Compound & Space group & Case & Functional & Remark & Result \\
\hline
OH⁻-induced Si-Si cleavage of Si(OSiH$_{3}$)$_{2}$(SiH$_{3}$)-SiH$_{3}$ in water (a cluster model of the Si side of the Si/native oxide interface) & - & 3 added explicit waters, c(etchant) = 1 mol/L, along the associative path & ωB97M-V/SMD//B3LYP-D4 & this method missed its lab check & electronic energy of the entrance-channel complex relative to the separated-reactant asymptote -30.0 kJ/mol; electronic energy of the first transition state (Si–O bond formation with hydrogen transfer) with respect to the isolated reactants -31.2 kJ/mol; electronic energy of intermediate 1 (adduct) referenced to the infinitely separated reactants -86.6 kJ/mol; ΔE‡_elec (separated reactants → TS2, Si–Si bond rupture) -73.3 kJ/mol; electronic energy ΔE of intermediate 2 (after bond scission, with a new group bound to the centre) referenced to the free reactants -89.0 kJ/mol; electronic energy of the third transition state (hydrogen transfer) with respect to the separated reactants -75.0 kJ/mol \\
gas-phase ion-pair formation e⁻ + SnMe3(SiH3) → SnMe3⁺ + SiH3⁻ + e⁻ & - & - & PBE0-D3(BJ)//ωB97X-D3(BJ) & not checked against measurements & 0 K thermochemical limit for the reaction 7.79 eV \\
Si DB backed by three Si atoms near the Si(001)/SiO$_{2}$ interface, interface model 3 & - & 0.8 Å into the Si from interface 2, total charge +1, reaction: Si-H + H in a bond of the channel → bare Si + H2 & HISS & one path at one site in one model; the H2 is bound to the site; the reactants have a lower arrangement; the same calculation in HSE06 missed its lab check & initial-state energy relative to the isolated neutral dangling bond, gas-phase H$_{2}$ and a hole at the Si valence-band maximum -0.59 eV \\
interstitial N$_{2}$ in low-density a-InGaZnO$_{4}$ (4.75 g/cm³) & - & cavity-adjacent position occupied in the 0 charge state by molecular N$_{2}$, both N atoms uncoordinated by metal, ε$_{F}$ at the CBM, chemical potential taken from N$_{2}$ gas & HSE06 & a learned potential made the glass; not checked against measurements; without dispersion; one site in one model & formation energy in charge state 0 -0.01 eV \\
wurtzite GaN & P6$_{3}$mc & S–N complex (S$_{\mathrm{N}}$–N$_{\mathrm{i}}$), charge 0, Cs symmetry, local vibrational mode: the highest of 4, shared by the defect's N and S & r²SCAN & - & harmonic isotope shift for ³²S → ³⁴S at the S atom of the defect -7.6 cm^-1; Δω$_{harm}$ (¹⁴N → ¹⁵N at the defect N) -21.2 cm^-1 \\
metal-ferroelectric-metal stack of (001)-oriented P4mm BaTiO$_{3}$ and Pt(001) electrodes at zero bias & - & monodomain ferroelectric of 17 cation planes with BaO terminations, biaxially strained by -1%, fcc platinum epitaxially strained to it, atomically sharp interfaces & r2SCAN+rVV10 & this method missed its lab check; includes any change in the interface's bonding & change in the interfacial barrier E$_{C}$ − E$_{F}$ on ferroelectric switching (P away from minus toward the electrode) -0.46 eV; thick-film-scaled change in the interfacial barrier E$_{C}$ − E$_{F}$ on ferroelectric switching (P away from minus toward the electrode) -0.42 eV; effective screening length -0.047 Å \\
the gas-phase reaction Mo(CO)5 → Mo(CO)4 + CO & - & - & PBE0-D3(BJ) & - & Mo-C bond distance to the departing ligand in the reactant complex 2.046 Å; total Wiberg-Mayer bond order to the dissociating ligand 0.82; compliance-based force constant of the bond that breaks 198 N/m; q$_{Bader}$(LG), reactant (LG = leaving group) -0.24 e; unrelaxed electronic dissociation energy 189 kJ/mol \\
an extra Co atom in amorphous SiO2 & - & charge +3, Fermi level at mid-gap, mean over cells' lowest sites & r2SCAN+rVV10 on r2SCAN geometries & not checked against measurements; a learned potential made the glass; charge or spin leaves the guest in some cells & formation energy with μ_Co = E(bulk Co) 8.01 eV; solution energy relative to a free Co atom 3.11 eV \\